Computed values

Sc2IrAl (space group P4/mmm), (110) surface, 11.6 Å film / HSE (remark: doubtful: the k-mesh, or the interpolation on it, may be too coarse) / N(E) within ~0.2 eV of E<sub>F</sub>: 0.442 states/eV per atom
(100)-oriented Ta<sub>2</sub>TiSi<sub>2</sub> surface (space group #127), 9.9 Å slab / GGA-PBEsol / N(E) within ~0.2 eV of E<sub>F</sub>: 0.760 states/eV per atom
CoFe<sub>3</sub>Mn (space group #44) / HSEsol / N(E) within ~0.2 eV of E<sub>F</sub>: 0.357 states/eV per atom / spin polarization near E<sub>F</sub>: -45.46 %
(110)-oriented Mn<sub>2</sub>WSi surface (space group #225), 10.1 Å slab / vdW-DF2 / N(E) within ~0.2 eV of E<sub>F</sub>: 0.766 states/eV per atom / spin polarization near E<sub>F</sub>: -33.17 % / largest on-site spin moment: 0.820 μB
(110)-oriented Al<sub>2</sub>CuCoRu<sub>2</sub> surface (space group #123), 6.1 Å slab / r²SCAN (remark: doubtful) / N(E) within ~0.2 eV of E<sub>F</sub>: 0.714 states/eV per atom
La3RuSn, (010) film, about 7 Å thick (on the ordered crystal's own axes), with Lu for the outermost La / LDA / N(E) within ~0.2 eV of E<sub>F</sub>: 1.121 states/eV per atom
Cu5Ge (space group Cmmm), (100) surface, 5.5 Å film / HSE (remark: doubtful) / N(E) within ~0.2 eV of E<sub>F</sub>: 0.363 states/eV per atom
MgTiZn2, (110) film, about 9 Å thick, with Cd for the outermost Mg / HSE / N(E) within ~0.2 eV of E<sub>F</sub>: 0.380 states/eV per atom